First-principles data

formula  functional  remark  result
Ta0.62Hf0.2Ti0.18O2.31 glass  r2SCAN with HSE06's shift  a learned potential made the glass  theoretical Eg (Tauc) 4.48 eV; refractive index at 633 nm 2.135
amorphous Sb31As6Si6Se57  r2SCAN  a learned potential made the glass  low-frequency dielectric constant 20.4
Al0.36Y0.35Sc0.29O1.5 glass  r2SCAN  a learned potential made the glass  ΔEf -3.522 eV per atom
amorphous W52B24Ta24  r2SCAN  a learned potential made the glass  material density 16.34 g/cm³; average coordination number 12.0; average bond length 2.746 Å; energy of formation 0.0432 eV per atom
Ga30Sb11Se59 glass  r2SCAN with HSE06's shift  a learned potential made the glass; this method failed a lab check: Tauc gap, between like materials  theoretical Eg (Tauc) 1.55 eV
amorphous In52Si26Sn12Zn10 oxide  r2SCAN+rVV10  a learned potential made the glass  material density 5.563 g/cm³; Young modulus 99.9 GPa; average cation coordination 5.10; average bond length 2.024 Å; energy of formation -2.10 eV per atom
amorphous Si64Al20Ti16 oxide  r2SCAN  a learned potential made the glass  low-frequency dielectric constant 5.46
Zr0.64Y0.36OxNy glass (N/(N+O) = 0.28)  r2SCAN with HSE06's shift  a learned potential made the glass  theoretical Eg (Tauc) 3.39 eV; refractive index at 633 nm 2.320